With rev-vdW-DF2, we obtain for InGaS2 (R3m) an electron effective mass of 0.15 m₀. Calculations on KMgAsCl6 (P312) with LMBJ (remark: doubtful) yield an electron effective mass of 3.28 m₀. With AK13, we obtain for Sr2SnS3 (C2/c) (remark: doubtful) an electron effective mass of 0.40 m₀. With AM05, we obtain for Br4KNaTl2 (#65) (remark: doubtful) an electron effective mass of 0.33 m₀. With HISS, we obtain for Ba5S2Se4Sr (#12) (remark: doubtful) an electron effective mass of 0.41 m₀. Calculations on ordered In0.25Al0.75Sb (#115) with DFT-PBEsol (remark: doubtful) yield an electron effective mass of 0.14 m₀. With DFT-PBEsol, we obtain for CsNaO4Os (#82) an electron effective mass of 3.62 m₀. Calculations on AlPS3 (#12) with HLE16 yield an electron effective mass of 0.44 m₀. Calculations on C2CsInS6 (#148) with DFT-PBEsol (remark: doubtful) yield an electron effective mass of 0.69 m₀. Calculations on BeMg3Te4 (#121) with DFT-PBEsol yield an electron effective mass of 0.41 m₀. Calculations on C2N4SrZn (#63) with DFT-PBEsol yield an electron effective mass of 1.10 m₀. With DFT-PBEsol, we obtain for InO4Rb2Tl (#10) an electron effective mass of 0.27 m₀. Calculations on lead metaantimonate (#12) with DFT-PBEsol yield an electron effective mass of 0.49 m₀. With DFT-r2SCAN, we obtain for GaAlPSb (Pmm2) an electron effective mass of 0.16 m₀. With DFT-r2SCAN, we obtain for CdS2Se3Sn4 (#160) an electron effective mass of 0.94 m₀. Calculations on Br2IIn (#194) with MVS yield an electron effective mass of 0.76 m₀.